DFT results

| compound | case | theory | remark | result |
|---|---|---|---|---|
| Pca2₁ HfO<sub>2</sub> with 12.5% Tm on cation sites, compensated by vacancies on 3.12% of O sites | stress-free, one quasi-random Hf28Tm4O62 cell | r²SCAN+rVV10 | - | average QTAIM atomic charge of Tm 2.21 e; average QTAIM atomic charge of Hf 2.72 e; average QTAIM atomic charge of O -1.37 e |
| Pca2₁ ZrO<sub>2</sub> with 12.5% Tm on cation sites, compensated by vacancies on 3.12% of O sites | stress-free, one quasi-random Zr28Tm4O62 cell | r²SCAN+rVV10 | - | average QTAIM atomic charge of Tm 2.21 e; average QTAIM atomic charge of Zr 2.68 e; average QTAIM atomic charge of O -1.35 e |
| tetragonal P42/nmc Hf<sub>0.5</sub>Zr<sub>0.5</sub>O<sub>2</sub> with Tm substituting 18.8% of the cation sites and charge-compensating vacancies on 4.69% of the O sites | stress-free, one quasi-random Hf13Zr13Tm6O61 cell | r²SCAN+rVV10 | nearer to cubic than to tetragonal | average QTAIM atomic charge of Tm 2.22 e; average QTAIM atomic charge of Hf 2.73 e; average QTAIM atomic charge of Zr 2.70 e; average QTAIM atomic charge of O -1.37 e |